Formula, Space group, Theory, Density of states within about 0.4 eV of the Fermi level [states/eV per atom]
Zr2SSe2Te, P3m1, PBE+D3(BJ), 0.467